In4Al2P3Sb3 (space group R3, rhombohedral); PET-OMAD-S (machine-learned potential); shear modulus (Hill average) 21.68 GPa; Young's modulus (Hill average) 57.34 GPa; elastic constant C11 80.03 GPa; elastic constant C12 40.49 GPa; elastic constant C13 34.06 GPa; elastic constant C33 109.9 GPa
Cu3S2Cl2 (space group I213); MACE-MPA-0 (machine-learned potential); shear modulus (Hill average) 11.70 GPa; Young's modulus (Hill average) 32.31 GPa; elastic constant C11 54.17 GPa; elastic constant C12 40.45 GPa; elastic constant C44 16.73 GPa; highest zone-centre vibration of the computed cell 334.3 cm⁻¹
ZrTi5NbBi (space group Amm2, orthorhombic); PET-OMat-S (machine-learned potential); shear modulus (Hill average) 32.29 GPa; Young's modulus (Hill average) 87.61 GPa; highest zone-centre vibration of the computed cell 245.2 cm⁻¹; Poisson's ratio (Hill average) 0.356; longitudinal speed of sound in a polycrystal 4.572 km/s; transverse speed of sound in a polycrystal 2.160 km/s
Ti6SnGePt (space group P-6, hexagonal); PET-OMat-S (machine-learned potential); shear modulus (Hill average) 49.21 GPa; Young's modulus (Hill average) 130.5 GPa; highest zone-centre vibration of the computed cell 278.2 cm⁻¹; energy of mixing from Ti6Ge2Pt and Ti6Sn2Pt in the P-62m structure -4.261 meV/atom; Poisson's ratio (Hill average) 0.325; longitudinal speed of sound in a polycrystal 5.173 km/s
Mn5Te6 (space group R-3, rhombohedral); PET-OMat-S (machine-learned potential); shear modulus (Hill average) 23.04 GPa; Young's modulus (Hill average) 57.64 GPa; elastic constant C11 69.94 GPa; elastic constant C12 26.35 GPa; elastic constant C13 25.24 GPa; elastic constant C33 55.64 GPa
MgTaIrZn (space group F-43m); MACE-MPA-0 (machine-learned potential); shear modulus (Hill average) 51.41 GPa; Young's modulus (Hill average) 138.8 GPa; elastic constant C11 181.6 GPa; elastic constant C12 139.9 GPa; elastic constant C44 92.58 GPa; Poisson's ratio (Hill average) 0.350
MoMnAs (space group F-43m, cubic); PET-OMat-S (machine-learned potential); shear modulus (Hill average) 87.08 GPa; Young's modulus (Hill average) 224.2 GPa; elastic constant C11 300.3 GPa; elastic constant C12 113.2 GPa; elastic constant C44 83.04 GPa; Poisson's ratio (Hill average) 0.287
ScInAl2N4 (space group C2/m, monoclinic); DFT (PBEsol); shear modulus (Hill average) 145.0 GPa; Young's modulus (Hill average) 357.4 GPa; Poisson's ratio (Hill average) 0.233; longitudinal speed of sound in a polycrystal 8.649 km/s; transverse speed of sound in a polycrystal 5.105 km/s
Rb2ScSbTe4 (space group P2/m, monoclinic); r2SCAN meta-GGA; shear modulus (Hill average) 18.34 GPa; Young's modulus (Hill average) 45.83 GPa; Poisson's ratio (Hill average) 0.249; longitudinal speed of sound in a polycrystal 3.357 km/s; transverse speed of sound in a polycrystal 1.940 km/s; elastic Debye temperature 194.0 K
Rb2CaZn2S4 (space group C2/m); HSE06 hybrid DFT; shear modulus (Hill average) 18.29 GPa; Young's modulus (Hill average) 45.75 GPa; Poisson's ratio (Hill average) 0.251; longitudinal speed of sound in a polycrystal 4.017 km/s; transverse speed of sound in a polycrystal 2.318 km/s; elastic Debye temperature 260.4 K
GeSeTe (space group I2_12_12_1, orthorhombic); PET-MAD-S 1.6 (machine-learned potential); shear modulus (Hill average) 11.54 GPa; Young's modulus (Hill average) 28.66 GPa; Poisson's ratio (Hill average) 0.241; longitudinal speed of sound in a polycrystal 2.632 km/s; transverse speed of sound in a polycrystal 1.537 km/s; elastic Debye temperature 160.5 K
Ag2GaAl6 (space group C2/m, monoclinic); PET-MAD-S 1.6 (machine-learned potential) (remark: doubtful); shear modulus (Hill average) 30.63 GPa; Young's modulus (Hill average) 82.84 GPa; Poisson's ratio (Hill average) 0.352; longitudinal speed of sound in a polycrystal 5.139 km/s; transverse speed of sound in a polycrystal 2.453 km/s; elastic Debye temperature 324.5 K
TiTa2Si2 (space group P4/mbm, tetragonal); PET-OMat-S (machine-learned potential); shear modulus (Hill average) 116.8 GPa; Young's modulus (Hill average) 289.9 GPa; elastic constant C11 329.1 GPa; elastic constant C12 101.4 GPa; elastic constant C13 128.2 GPa; elastic constant C33 309.1 GPa
Sc8Co6GaGe (space group I4/mmm, tetragonal); MACE-MPA-0 (machine-learned potential); shear modulus (Hill average) 45.13 GPa; Young's modulus (Hill average) 118.1 GPa; highest zone-centre vibration of the computed cell 258.8 cm⁻¹; energy of mixing from Sc4Co3Ga and Sc4Co3Ge in the P4/mmm structure -0.346 meV/atom; Poisson's ratio (Hill average) 0.308; longitudinal speed of sound in a polycrystal 5.438 km/s
In4GaAs4Sb (space group Imm2); DFT (PBEsol); shear modulus (Hill average) 25.82 GPa; Young's modulus (Hill average) 66.84 GPa; Poisson's ratio (Hill average) 0.294; Vickers hardness (empirical estimate) 3.899 GPa; longitudinal speed of sound in a polycrystal 3.982 km/s; transverse speed of sound in a polycrystal 2.150 km/s
CoPt2Cu (space group R-3m, rhombohedral); PET-OMat-S (machine-learned potential); shear modulus (Hill average) 81.73 GPa; Young's modulus (Hill average) 215.4 GPa; elastic constant C11 339.5 GPa; elastic constant C12 135.0 GPa; elastic constant C13 123.3 GPa; elastic constant C33 328.9 GPa
AuGaTe2 (space group Ibam, orthorhombic); PET-OMAD-S+D3(BJ) (machine-learned potential) (remark: doubtful: it relaxed to a cell whose proportions differ from the given one's by over 8%); shear modulus (Hill average) 21.40 GPa; Young's modulus (Hill average) 54.30 GPa; Poisson's ratio (Hill average) 0.269
CuAgZnBr4 (space group P222, orthorhombic); PET-OMat-S+D3(BJ) (machine-learned potential); shear modulus (Hill average) 3.65 GPa; Young's modulus (Hill average) 10.40 GPa; highest zone-centre vibration of the computed cell 208.7 cm⁻¹; energy of mixing from Cu2ZnBr4 and Ag2ZnBr4 in the P-42m structure 5.768 meV/atom; Poisson's ratio (Hill average) 0.427; longitudinal speed of sound in a polycrystal 2.414 km/s
Hf6CN2 (space group P-31m); PET-OMAD-S (machine-learned potential); shear modulus (Hill average) 81.63 GPa; Young's modulus (Hill average) 208.2 GPa; elastic constant C11 301.9 GPa; elastic constant C12 77.22 GPa; elastic constant C13 82.40 GPa; elastic constant C33 300.6 GPa
Hf2ZrCrN4 (space group Pmmm, orthorhombic); PET-OMat-S (machine-learned potential); shear modulus (Hill average) 125.6 GPa; Young's modulus (Hill average) 323.4 GPa; Poisson's ratio (Hill average) 0.287; longitudinal speed of sound in a polycrystal 6.391 km/s; transverse speed of sound in a polycrystal 3.491 km/s; elastic Debye temperature 518.0 K
Co2Cu2Ni (space group C2/m, monoclinic); EAM (force field); shear modulus (Hill average) 67.45 GPa; Young's modulus (Hill average) 177.1 GPa; highest zone-centre vibration of the computed cell 274.8 cm⁻¹; energy of mixing from Co4Ni and Cu4Ni in the I4/m structure 15.52 meV/atom; Poisson's ratio (Hill average) 0.312; longitudinal speed of sound in a polycrystal 5.271 km/s
WMo2Al (space group P42/mmc); PET-OMAD-S (machine-learned potential); shear modulus (Hill average) 133.4 GPa; Young's modulus (Hill average) 336.6 GPa; elastic constant C11 464.2 GPa; elastic constant C12 121.0 GPa; elastic constant C13 116.8 GPa; elastic constant C33 479.0 GPa
Y4RuIr2 (space group R-3m, rhombohedral); PET-OMAD-S (machine-learned potential); shear modulus (Hill average) 37.85 GPa; Young's modulus (Hill average) 101.1 GPa; elastic constant C11 148.9 GPa; elastic constant C12 72.53 GPa; elastic constant C13 85.55 GPa; elastic constant C33 137.0 GPa
CaFeGe2O6 (space group C2/c, monoclinic); MACE-MPA-0 (machine-learned potential); shear modulus (Hill average) 35.26 GPa; Young's modulus (Hill average) 93.97 GPa; Poisson's ratio (Hill average) 0.333; longitudinal speed of sound in a polycrystal 5.646 km/s; transverse speed of sound in a polycrystal 2.828 km/s; elastic Debye temperature 404.8 K
ZrTiTa12W2 (space group Fm-3, cubic); PET-MAD-S 1.6 (machine-learned potential); shear modulus (Hill average) 66.04 GPa; Young's modulus (Hill average) 174.4 GPa; highest zone-centre vibration of the computed cell 258.2 cm⁻¹; energy of mixing from TiTa6W and ZrTa6W in the Pm-3 structure -10.33 meV/atom; Poisson's ratio (Hill average) 0.321; longitudinal speed of sound in a polycrystal 4.046 km/s
TaTi3V6W2 (space group R3m); PET-OMAD-S (machine-learned potential); shear modulus (Hill average) 37.43 GPa; Young's modulus (Hill average) 104.4 GPa; highest zone-centre vibration of the computed cell 381.9 cm⁻¹; energy of mixing from Ta2V3W and Ti2V3W in the R-3m structure 1.487 meV/atom; Poisson's ratio (Hill average) 0.394; longitudinal speed of sound in a polycrystal 4.828 km/s
PbVAsO6 (space group P312, trigonal); SevenNet-0 (machine-learned potential); shear modulus (Hill average) 34.44 GPa; Young's modulus (Hill average) 92.27 GPa; elastic constant C11 188.6 GPa; elastic constant C12 101.8 GPa; elastic constant C13 58.48 GPa; elastic constant C33 106.3 GPa
KHg2AlS4 (space group I222); PET-OMAD-S (machine-learned potential); shear modulus (Hill average) 12.12 GPa; Young's modulus (Hill average) 31.22 GPa; Poisson's ratio (Hill average) 0.287; longitudinal speed of sound in a polycrystal 2.879 km/s; transverse speed of sound in a polycrystal 1.572 km/s; elastic Debye temperature 178.1 K
Ca5Bi2O2 (space group P4/mmm, tetragonal); SevenNet-0 (machine-learned potential); shear modulus (Hill average) 23.34 GPa; Young's modulus (Hill average) 60.35 GPa; elastic constant C11 71.13 GPa; elastic constant C12 48.42 GPa; elastic constant C13 29.97 GPa; elastic constant C33 78.64 GPa
V2Mo3Cr4 (space group P-3m1); PET-OMat-S (machine-learned potential); shear modulus (Hill average) 92.86 GPa; Young's modulus (Hill average) 245.4 GPa; elastic constant C11 347.0 GPa; elastic constant C12 161.2 GPa; elastic constant C13 179.9 GPa; elastic constant C33 328.0 GPa
Sn5Se5S (space group C2/m); PET-MAD-S 1.6 (machine-learned potential); shear modulus (Hill average) 20.67 GPa; Young's modulus (Hill average) 53.60 GPa; Poisson's ratio (Hill average) 0.297; longitudinal speed of sound in a polycrystal 3.548 km/s; transverse speed of sound in a polycrystal 1.907 km/s; elastic Debye temperature 211.1 K
Cd2SnGeAs4 (space group I-42m, tetragonal); PET-OMat-S (machine-learned potential); shear modulus (Hill average) 20.87 GPa; Young's modulus (Hill average) 54.85 GPa; elastic constant C11 66.75 GPa; elastic constant C12 40.91 GPa; elastic constant C13 38.95 GPa; elastic constant C33 70.70 GPa